Simulation summary

pristine surface of amorphous InGaZnO4, surface O atom (bonded to Ga and In, and to Ga of the adsorbate; 0.1 Å below the adsorbate-free surface's top heavy atom) beside intact adsorbed GaMe3, adsorbate coverage of 0.86 per nm² by r2SCAN on r2SCAN+rVV10 geometries (remark: one small patch, and a learned potential made the glass; at best metastable, as a reacted form is lower) -> Bader charge of O (ground state) -1.26 e, Bader charge of O (with the core hole, counting its charge) -0.77 e
hydroxylated hexagonal La2O3(0001) with a surface OH concentration of 10.0 × 10¹⁴ cm⁻², surface O atom (bonded to H and 2 La, and to Hf of the adsorbate; level with the adsorbate-free surface's top heavy atom) beside the adsorbed product of the step O-H* + O-Hf(NMe2)3* → (O)2Hf(NMe2)2* + HNMe2 (earlier: Hf(NMe2)4 binds at O-H and loses NMe2 as HNMe2), adsorbate coverage of 0.83 per nm² by r2SCAN on r2SCAN+rVV10 geometries (remark: one of several forms of this termination; the surface is metastable, as it has a lower form; the product may have lower forms) -> Bader charge of O (ground state) -1.36 e
(0001) face of wurtzite-structure ZnO after hydroxylation, carrying 5.6 OH bridges per nm², surface O atom (bonded to H and Zn, and to Zn of the adsorbate; accepting an H bond from O; 0.6 Å above the adsorbate-free surface's top heavy atom) beside the adsorbed product of the step O-ZnEt* + O3 → O-Zn(CH2CH2-OOOH)* (earlier: ZnEt2 binds at O-H and loses Et as C2H6), adsorbate coverage of 0.92 per nm² by r2SCAN on r2SCAN+rVV10 geometries (remark: the slab has an unscreened polarization field; the product may have lower forms) -> Bader charge of O (ground state) -1.27 e, Bader charge of O (with the core hole, counting its charge) -0.81 e
(101)-oriented α-cristobalite SiO2 with a single-silanol surface concentration of 4.9 × 10¹⁴ cm⁻², surface O atom (bonded to H and Si, and to Hf of the adsorbate; donating an H bond to Br; 0.3 Å below the adsorbate-free surface's top heavy atom) beside intact adsorbed HfBr4, adsorbate coverage of 0.61 per nm² by r2SCAN on r2SCAN+rVV10 geometries -> Bader charge of O (ground state) -1.47 e, Bader charge of O (with the core hole, counting its charge) -0.94 e